First-principles data

At the r2SCAN+U level, CaCu₃SnTc₃O₁₂ (P2₁/m, monoclinic) shows a formation energy of -1.70 eV per atom. According to r2SCAN+rVV10, In₂SiS₅ (P1, triclinic) has a formation energy of -0.71 eV per atom. At the r2SCAN+U level, Gd₂Ni₂O₅ (Pnma, orthorhombic) shows a formation energy of -2.54 eV per atom. According to r²SCAN, Ti₃Cr₃GeSiSb (P-6, hexagonal) has a formation energy of -0.43 eV per atom. At the r²SCAN level, Ba₃RhSe₅ (P2₁, monoclinic) shows a formation energy of -1.68 eV per atom. At the r²SCAN level, AlZrMoS₅ (R3m, rhombohedral) shows a formation energy of -1.33 eV per atom. According to r²SCAN, Fe6Al9Ge (P4/nmm) has a formation energy of -0.19 eV per atom. According to r2SCAN+rVV10, CsZr₃F₁₃ (R-3m, rhombohedral) has a formation energy of -3.97 eV per atom. According to r²SCAN, ScGaO₂ (P-1, triclinic) has a formation energy of -2.76 eV per atom. According to vdW-DF-cx, TlSbSeS (P2₁/m, monoclinic) has a formation energy of -0.33 eV per atom. At the HSE06 level, La₂Tc₃O₉ (C2/c, monoclinic) shows a formation energy of -2.32 eV per atom. At the r²SCAN level, Ba2LuO5 (P-1) shows a formation energy of -2.65 eV per atom.